First-principles data

rev-vdW-DF2 predicts that the reaction HCl* → Cl* + H* on Ni-terminated δ-Ni2Si(100) (axes b < a < c) precovered with 2.9 PF3 per nm² (1.05 nm² surface supercell) has a transition-state Cl–H bond length for the bond being broken of 1.39 Å, a ν_imag of the transition state (magnitude, slab frozen) of 184 cm⁻¹, a Bader charge on the adsorbate in the transition state (net) of -0.07 e and a zero-point energy correction to the forward activation energy of -0.09 eV.